We ran HSE06 + spin-orbit coupling on holes in In4S3 (Pnnm) and found that its maximum PF/τ at 300 K is 5.7 ×10¹⁰ W/(m K² s), its maximum PF/τ at 600 K is 16 ×10¹⁰ W/(m K² s) and its maximum PF/τ at 900 K is 22 ×10¹⁰ W/(m K² s).

We ran r2SCAN + spin-orbit coupling on p-type conduction in monoclinic CaBi4O9 (P2/c) (remark: The undoped crystal's own electrons and holes change the coefficient by 10 μV/K or more up to 10¹⁸ per cm³ at 900 K, and the second set's often at heavier doping and lower temperature too. Those values hang on the gap, and on giving electrons and holes the same relaxation time. r2SCAN usually makes a gap too narrow. HSE06 gives these bands a gap of 2.13 eV) and found that its maximum PF/τ at 300 K is 10 ×10¹⁰ W/(m K² s), its maximum PF/τ at 600 K is 17 ×10¹⁰ W/(m K² s) and its maximum PF/τ at 900 K is 20 ×10¹⁰ W/(m K² s).

When electrons in SrCaLaSbO6 (Pc) is calculated with r2SCAN + spin-orbit coupling, the maximum PF/τ at 300 K is 3.0 ×10¹⁰ W/(m K² s), the maximum PF/τ at 600 K is 7.8 ×10¹⁰ W/(m K² s) and the maximum PF/τ at 900 K is 12 ×10¹⁰ W/(m K² s).

When electrons in the conduction band of hexagonal LuCuO2 (P6_3/mmc) is calculated with r2SCAN + spin-orbit coupling, the maximum PF/τ at 300 K with a Seebeck coefficient of at least 100 μV/K in magnitude is 3.5 ×10¹⁰ W/(m K² s).

We ran HSE06 + spin-orbit coupling on electrons in the conduction band of monoclinic SnSe5 (C2/m) and found that its maximum PF/τ at 300 K is 8.9 ×10¹⁰ W/(m K² s), its maximum PF/τ at 600 K is 28 ×10¹⁰ W/(m K² s) and its maximum PF/τ at 900 K is 51 ×10¹⁰ W/(m K² s).

When holes in LiCuO (I4/mmm) is calculated with r2SCAN + spin-orbit coupling (remark: The undoped crystal's own electrons and holes change the coefficient by 10 μV/K or more up to 10¹⁸ per cm³ at 900 K, and the second set's often at heavier doping and lower temperature too. Those values hang on the gap, and on giving electrons and holes the same relaxation time. r2SCAN usually makes a gap too narrow. HSE06 gives these bands a gap of 2.29 eV), the maximum PF/τ at 300 K is 5.7 ×10¹⁰ W/(m K² s), the maximum PF/τ at 600 K is 12 ×10¹⁰ W/(m K² s) and the maximum PF/τ at 900 K is 19 ×10¹⁰ W/(m K² s).

When p-type conduction in tetragonal Ba2Ag2TeSF2 (P4mm) is calculated with HSE06 + spin-orbit coupling, the maximum PF/τ at 600 K with a Seebeck coefficient of at least 100 μV/K in magnitude is 13 ×10¹⁰ W/(m K² s).

We ran r2SCAN + spin-orbit coupling on electrons in Ca2LaSbO6 (P21/c) and found that its maximum PF/τ at 300 K is 11 ×10¹⁰ W/(m K² s), its maximum PF/τ at 600 K is 29 ×10¹⁰ W/(m K² s) and its maximum PF/τ at 900 K is 44 ×10¹⁰ W/(m K² s).

When p-type conduction in tetragonal Pd5InP (P4/mmm) is calculated with r2SCAN + spin-orbit coupling (remark: The undoped crystal's own electrons and holes change the coefficient by 10 μV/K or more up to 10²¹ per cm³ at 300 K, up to 10²¹ at 600 K and up to 10²¹ at 900 K, and the second set's often at heavier doping and lower temperature too. Those values, of which some even have their sign reversed, hang on the overlap, and on giving electrons and holes the same relaxation time. r2SCAN can close a real gap), the maximum PF/τ at 900 K is 0.052 ×10¹⁰ W/(m K² s).

When electrons in the conduction band of trigonal Sr2Zn2O2TeSe (P3m1) is calculated with HSE06 + spin-orbit coupling, the maximum PF/τ at 300 K is 2.4 ×10¹⁰ W/(m K² s), the maximum PF/τ at 600 K is 6.9 ×10¹⁰ W/(m K² s) and the maximum PF/τ at 900 K is 11 ×10¹⁰ W/(m K² s).

We ran r2SCAN + spin-orbit coupling on electrons in the conduction band of pyrite-type ruthenium ditelluride (remark: The undoped crystal's own electrons and holes change the coefficient by 10 μV/K or more up to 10¹⁸ per cm³ at 300 K, up to 10¹⁹ at 600 K and up to 10¹⁹ at 900 K, and the second set's often at heavier doping and lower temperature too. Those values hang on the gap, and on giving electrons and holes the same relaxation time. r2SCAN usually makes a gap too narrow. HSE06 gives these bands a gap of 0.72 eV) and found that its maximum PF/τ at 300 K is 2.1 ×10¹⁰ W/(m K² s), its maximum PF/τ at 600 K is 5.5 ×10¹⁰ W/(m K² s) and its maximum PF/τ at 900 K is 9.1 ×10¹⁰ W/(m K² s).

We ran r2SCAN + spin-orbit coupling on holes in La2GeMoO8 (I-4) (remark: The holes are so heavy that they may hop rather than move in bands, which the calculation assumes) and found that its maximum PF/τ at 300 K is 16 ×10¹⁰ W/(m K² s), its maximum PF/τ at 600 K is 17 ×10¹⁰ W/(m K² s) and its maximum PF/τ at 900 K is 16 ×10¹⁰ W/(m K² s).